First-principles data

According to DFT (LDA), LiPt2Sn (Fm-3m) has an E_f of -0.55 eV/atom. According to optB88-vdW, ScInN2 (C2/m) (remark: doubtful: it includes the strain energy of another functional's geometry) has an E_f of -0.96 eV/atom. According to DFT-r2SCAN, the strontium cadmium oxide SrCdO2 (P4/mmm) (remark: doubtful: it includes the strain energy of another functional's geometry) has an E_f of -2.09 eV/atom. According to AM05, Ca2SeSO2 (R3m) has an E_f of -1.72 eV/atom. According to SevenNet-0 (machine-learned potential), the tin lead silicide Sn2PbSi5 (P-42m) has an E_f of 0.29 eV/atom. According to DFT-PBEsol, sodium manganese dioxide (P-1) has an E_f of -1.77 eV/atom. At the MACE-MPA-0 (machine-learned potential) level, the lanthanum titanium germanide LaTiGe3 (P6_3/mmc) shows an E_f of -0.73 eV/atom. At the DFT (LDA) level, the zinc indium aluminum oxide Zn2InAl3O8 (R-3m) shows an E_f of -2.73 eV/atom. At the DFT-PBE level, the barium tin titanium oxide Ba2SnTiO6 (P4/mmm) (P4/mmm symmetry prior to optimization) shows an E_f of -2.63 eV/atom. At the MACE-MPA-0 (machine-learned potential) level, the cadmium mercury sulfide Cd3HgS4 (Pm) shows an E_f of -0.52 eV/atom. At the DFT-r2SCAN level, HfTi3Si4 (Pmc21) shows an E_f of -0.80 eV/atom. According to SevenNet-0 (machine-learned potential), EuCaBi intermetallic (I4/mmm) has an E_f of -0.77 eV/atom. At the PBE+U level, Sb4FeAl7O18 (P2) shows an E_f of -2.74 eV/atom. When MoB2 (phase not stated) is measured, the formation enthalpy is -23 kcal/mol (298 K). According to DFT-PBE, beta-molybdenum diboride (R-3m) has an E_f of -0.45 eV/atom. According to PBE+U, MgCoMn4O8 (F222) has an E_f of -2.10 eV/atom. At the PET-OMat-S (machine-learned potential) level, Sn2Si3C5 (Cm) shows an E_f of 0.23 eV/atom.